Calculated properties

Formula & Symmetry & System & Functional & Result \\
\hline
tetragonal ZrNi2Si2 & #139 & +2% (100) biaxial strain & HSE & DOS within ~0.2 eV of E_F 0.379 states/eV per atom; strain-induced change in total energy 10.07 meV per atom; direction-averaged in-plane stress σ_ip (positive for tension) 5.795 GPa \\
Co4Rh5Zn & P4/mmm & +2% uniaxial strain along [100] & GGA-PBEsol & DOS within ~0.2 eV of E_F 1.513 states/eV per atom; spin polarization near E_F -1.84 %; maximum spin magnetic moment on a single atom 1.632 μB; strain-induced change in total energy 3.575 meV per atom; uniaxial stress σ (positive in tension) 4.821 GPa \\